ScAlN2 (R-3m), +1% biaxial strain in the (11-20) plane by PET-OMat-S (machine-learned potential) => lowest zone-centre optic mode frequency (negative when imaginary) 190.6 1/cm
AsB<sub>3</sub>Sb<sub>2</sub> (I-4m2) by GGA-PBE => lowest zone-centre optic mode frequency (negative when imaginary) 117.5 1/cm
GaN<sub>4</sub>Sc<sub>2</sub>Y (I4/mmm) by SevenNet-l3i5 (machine-learned potential) => lowest zone-centre optic mode frequency (negative when imaginary) -115.8 1/cm
GeSi3 (P3m1), -1% biaxial strain in the (10-10) plane by PET-OMat-S (machine-learned potential) => lowest zone-centre optic mode frequency (negative when imaginary) 88.82 1/cm
low quartz (O<sub>2</sub>Si) by vdW-DF-cx => lowest zone-centre optic mode frequency (negative when imaginary) 136.0 1/cm
B2 RhY, -2.25% strain along the [001] axis, no transverse cell relaxation by DFT-LDA => lowest zone-centre optic mode frequency (negative when imaginary) 155.8 1/cm
GaAlPSb (R3m), +1.5% biaxial strain in the (10-10) plane by GGA-PBEsol => lowest zone-centre optic mode frequency (negative when imaginary) 68.64 1/cm
LiNaIn2Se4 (I-4) by MACE-MPA-0+D3(BJ) (machine-learned potential) => lowest zone-centre optic mode frequency (negative when imaginary) 46.87 1/cm
MoO<sub>9</sub>W<sub>2</sub> (P4/mmm) by CHGNet 0.3.0 (machine-learned potential) => lowest zone-centre optic mode frequency (negative when imaginary) -189.2 1/cm
rock-salt LaAs (Fm-3m), +1% uniaxial strain along [111] by revPBE+D3(BJ) => lowest zone-centre optic mode frequency (negative when imaginary) 140.9 1/cm
HfZrO4 (P-4m2) by GGA-PBE (remark: doubtful) => lowest zone-centre optic mode frequency (negative when imaginary) 54.34 1/cm
O<sub>5</sub>Ta<sub>2</sub> (P2<sub>1</sub>/m) by PBE+D3(BJ) => lowest zone-centre optic mode frequency (negative when imaginary) 71.92 1/cm